Computed values

ordered In0.8Al0.2P (space group R3m, rhombohedral), (10-10) biaxial strain, ε = -2.4% by PET-OMat-S (machine-learned potential) -> energy relative to the unstrained cell 11.18 meV/atom, mean in-plane stress, positive in tension -3.041 GPa
ordered AlSb0.5As0.5 (space group R3m, rhombohedral), (0001) biaxial strain, ε = -2.4% by PBEsol -> energy relative to the unstrained cell 12.59 meV/atom, mean in-plane stress, positive in tension -3.350 GPa
InFeO3 (space group P6_3/mmc, hexagonal), (0001) biaxial strain, ε = -3% by PET-OMat-S (machine-learned potential) -> energy relative to the unstrained cell 24.34 meV/atom, mean in-plane stress, positive in tension -10.99 GPa
wolfram (space group Im-3m, cubic), (001) biaxial strain, ε∥ = -4.5%, ε⊥ = 0 by GFN1-xTB (tight binding) -> energy relative to the unstrained cell 163.5 meV/atom, mean in-plane stress, positive in tension -39.03 GPa
Ge4Si (space group Imma), -3% biaxial strain in the (001) plane by PBEsol (remark: doubtful) -> energy relative to the unstrained cell 18.64 meV/atom
Li5HfP3 (space group C2/c, monoclinic), (001) biaxial strain, ε = -0.8% by CHGNet 0.3.0+D3(BJ) (machine-learned potential) -> energy relative to the unstrained cell 0.492 meV/atom, mean in-plane stress, positive in tension -0.524 GPa
W2Co2CuAl3 (space group Pmmm, orthorhombic), (100) biaxial strain, ε = +0.75% by PET-OMat-S (machine-learned potential) (remark: doubtful: it relaxed to a cell whose proportions differ from the given one's by over 8%) -> energy relative to the unstrained cell 0.370 meV/atom, mean in-plane stress, positive in tension 0.500 GPa
CoCu (space group P6_3/mmc, hexagonal), +1.6% uniaxial deformation along [1-100], cell otherwise fixed by MACE-MPA-0 (machine-learned potential) -> energy relative to the unstrained cell 2.583 meV/atom, uniaxial stress, positive in tension 4.445 GPa
c-boron monoarsenide, strained +3.38% in shear between [110] and [001] by CHGNet 0.3.0 (machine-learned potential) -> energy relative to the unstrained cell 1.969 meV/atom, shear stress 1.322 GPa
tungsten(IV) sulfide, two-dimensional structure, -0.75% in-plane biaxial strain by MACE-MPA-0 (machine-learned potential) -> energy relative to the unstrained cell 1.791 meV/atom, mean in-plane stress, positive in tension -1.339 N/m
Hg2SeS (space group P-4m2), -3.6% biaxial strain in the (100) plane, other dimensions held by PBE -> energy relative to the unstrained cell 26.36 meV/atom, mean in-plane stress, positive in tension -4.328 GPa
zinc-blende GaAs (space group F-43m), +1% uniaxial strain along [110] by PBE -> energy relative to the unstrained cell 0.719 meV/atom, uniaxial stress, positive in tension 0.986 GPa